Task: estimate the HISS+SOC result for a (100) film of AuIn3 (about 10 Å thick, with Ag for the outermost In) (remark: doubtful: the cells may differ in a second way, such as a distortion that only some of them made, so their differences needn't come from the stated change).
Answer: density of states N(E) averaged over approximately E$_F$ ± 0.2 eV 0.405 states/eV per atom

Task: estimate the PBEsol result for a (110)-oriented Bi$_2$SnBa surface (Cmcm) (9.0 Å film).
Answer: density of states N(E) averaged over approximately E$_F$ ± 0.2 eV 0.638 states/eV per atom

Q: What does r2SCAN give for a (10$\bar{1}$0)-oriented PtTe surface (P6$_3$/mmc) (11.0 Å film)?
A: The density of states N(E) averaged over approximately E$_F$ ± 0.2 eV is 0.514 states/eV per atom.

Q: What does r²SCAN+SOC give for the (001) surface of TaRh2 (I41/amd) (6.0 Å film)?
A: The density of states N(E) averaged over approximately E$_F$ ± 0.2 eV is 0.539 states/eV per atom.

Q: What does PBEsol give for a (10$\bar{1}$1)-oriented Sn$_4$ZnCo$_2$ surface (R$\bar{3}$m) (7.2 Å film)?
A: The density of states N(E) averaged over approximately E$_F$ ± 0.2 eV is 0.729 states/eV per atom.

Q: What does HSE06 give for CrRh (Cmmm)?
A: The density of states N(E) averaged over approximately E$_F$ ± 0.2 eV is 0.689 states/eV per atom and the average Fermi velocity is 3.886 10⁵ m/s.

Task: estimate the r²SCAN+rVV10 result for a (11$\bar{2}$0)-oriented AlNiPdHf surface (P6$_3$mc) (10.4 Å film).
Answer: density of states N(E) averaged over approximately E$_F$ ± 0.2 eV 0.600 states/eV per atom

Q: What does HSE06 give for a (101)-oriented MnSrSb$_2$ surface (P4/nmm) (12.2 Å film) (remark: not the ground state)?
A: The density of states N(E) averaged over approximately E$_F$ ± 0.2 eV is 0.164 states/eV per atom, the near-E$_F$ spin polarization is 65.67 % and the largest local spin magnetic moment μ$_{spin}$ is 4.234 μB.

Task: estimate the r2SCAN result for FeCo4Al5 (P4/mmm).
Answer: density of states N(E) averaged over approximately E$_F$ ± 0.2 eV 0.330 states/eV per atom, near-E$_F$ spin polarization -33.76 % and largest local spin magnetic moment μ$_{spin}$ 0.494 μB

Task: estimate the PBEsol result for Fe$_5$TaTi$_4$ (P4/mmm).
Answer: density of states N(E) averaged over approximately E$_F$ ± 0.2 eV 0.564 states/eV per atom, polycrystalline shear modulus in the Voigt-Reuss-Hill approximation 88.59 GPa, Hill Young's modulus E$_H$ 233.4 GPa, single-crystal elastic constant C11 370.1 GPa, single-crystal elastic constant C12 109.1 GPa and single-crystal elastic constant C13 150.4 GPa

Task: estimate the LDA result for the (100) surface of U2Fe2Sn (P4/mbm) (7.2 Å film).
Answer: density of states N(E) averaged over approximately E$_F$ ± 0.2 eV 1.823 states/eV per atom, near-E$_F$ spin polarization 20.17 % and largest local spin magnetic moment μ$_{spin}$ 0.964 μB

Task: estimate the PBEsol result for a (11$\bar{2}$0)-oriented Al$_6$CuPt$_3$ surface (P3m1) (6.3 Å film) (remark: doubtful).
Answer: density of states N(E) averaged over approximately E$_F$ ± 0.2 eV 0.392 states/eV per atom

Q: What does PBEsol give for Pt$_3$Fe$_2$Mo (P4/mmm)?
A: The density of states N(E) averaged over approximately E$_F$ ± 0.2 eV is 0.661 states/eV per atom, the near-E$_F$ spin polarization is -13.71 %, the polycrystalline shear modulus in the Voigt-Reuss-Hill approximation is 128.7 GPa, the Hill Young's modulus E$_H$ is 329.2 GPa, the single-crystal elastic constant C11 is 489.2 GPa and the single-crystal elastic constant C12 is 82.21 GPa.

Q: What does r²SCAN+rVV10 give for Sr$_2$P (R$\bar{3}$m)?
A: The density of states N(E) averaged over approximately E$_F$ ± 0.2 eV is 0.462 states/eV per atom and the average Fermi velocity is 3.813 10⁵ m/s.

Task: estimate the optB88-vdW result for the (100) surface of BaPtGa3 (I4mm) (11.2 Å film).
Answer: density of states N(E) averaged over approximately E$_F$ ± 0.2 eV 0.615 states/eV per atom

Q: What does PBEsol give for Sn$_2$NiAuPd (P3m1)?
A: The density of states N(E) averaged over approximately E$_F$ ± 0.2 eV is 0.386 states/eV per atom.

Task: estimate the PBEsol result for the (110) surface of Ti3Pd2 (P4/mmm) (4.0 Å film).
Answer: density of states N(E) averaged over approximately E$_F$ ± 0.2 eV 1.349 states/eV per atom, near-E$_F$ spin polarization 15.40 % and largest local spin magnetic moment μ$_{spin}$ 0.706 μB

Q: What does PBEsol give for a (100)-oriented slab of GaZn$_2$CaSi (about 8 Å thick (on the ordered crystal's own axes)) (remark: doubtful)?
A: The density of states N(E) averaged over approximately E$_F$ ± 0.2 eV is 0.312 states/eV per atom.

Task: estimate the HSE06 result for a (100)-oriented CuPtRhNb surface (I$\bar{4}$m2) (7.8 Å film).
Answer: density of states N(E) averaged over approximately E$_F$ ± 0.2 eV 0.705 states/eV per atom

Q: What does r²SCAN+SOC give for TaSn2 (P6222)?
A: The density of states N(E) averaged over approximately E$_F$ ± 0.2 eV is 0.471 states/eV per atom.

Q: What does r²SCAN+SOC give for a (101)-oriented Al$_2$CuSe$_4$ surface (I$\bar{4}$2m) (19.1 Å film)?
A: The density of states N(E) averaged over approximately E$_F$ ± 0.2 eV is 0.666 states/eV per atom.

Q: What does rVV10 give for a (110)-oriented AgPd$_2$V surface (P4/mmm) (9.8 Å film)?
A: The density of states N(E) averaged over approximately E$_F$ ± 0.2 eV is 0.858 states/eV per atom.

Q: What does HSE06 give for a (11$\bar{2}$0)-oriented NbCaB$_4$ surface (P6/mmm) (9.3 Å film)?
A: The density of states N(E) averaged over approximately E$_F$ ± 0.2 eV is 0.269 states/eV per atom.

Q: What does r²SCAN+rVV10 give for a (110)-oriented Al$_5$AgNi$_4$ surface (P4/mmm) (8.1 Å film)?
A: The density of states N(E) averaged over approximately E$_F$ ± 0.2 eV is 0.450 states/eV per atom.

Task: estimate the SOGGA result for a (110)-oriented slab of AlPt$_2$Co$_3$ (about 8 Å thick ({110} on the underlying tetragonal axes), with Ti for the outermost Al).
Answer: density of states N(E) averaged over approximately E$_F$ ± 0.2 eV 1.284 states/eV per atom, near-E$_F$ spin polarization -53.50 % and largest local spin magnetic moment μ$_{spin}$ 2.020 μB

Task: estimate the BLYP result for a (100)-oriented AuY$_2$Si$_2$ surface (P4/mbm) (13.6 Å film).
Answer: density of states N(E) averaged over approximately E$_F$ ± 0.2 eV 0.531 states/eV per atom

Task: estimate the rev-vdW-DF2 result for a (110)-oriented WTa$_3$HfC$_5$ surface (I4mm) (4.5 Å film) (remark: doubtful).
Answer: density of states N(E) averaged over approximately E$_F$ ± 0.2 eV 0.446 states/eV per atom

Q: What does r²SCAN+SOC give for the (001) surface of Ti5Mo (P-1) (13.2 Å film)?
A: The density of states N(E) averaged over approximately E$_F$ ± 0.2 eV is 1.422 states/eV per atom.

Task: estimate the r2SCAN result for a (10$\bar{1}$0)-oriented slab of ReBe$_2$ (about 11 Å thick, with Zn for the outermost Be).
Answer: density of states N(E) averaged over approximately E$_F$ ± 0.2 eV 0.424 states/eV per atom

Q: What does HSE06 give for a (010)-oriented In$_4$AuPdSr$_2$ surface (Amm2) (9.1 Å film) (remark: doubtful)?
A: The density of states N(E) averaged over approximately E$_F$ ± 0.2 eV is 0.481 states/eV per atom.

Task: estimate the HISS result for YRhPdIn (F-43m).
Answer: density of states N(E) averaged over approximately E$_F$ ± 0.2 eV 0.531 states/eV per atom and average Fermi velocity 6.223 10⁵ m/s

Task: estimate the r2SCAN result for a (10-10) film of CaPtAl (about 12 Å thick (on the ordered crystal's own axes), with Zr for the outermost Ca).
Answer: density of states N(E) averaged over approximately E$_F$ ± 0.2 eV 0.515 states/eV per atom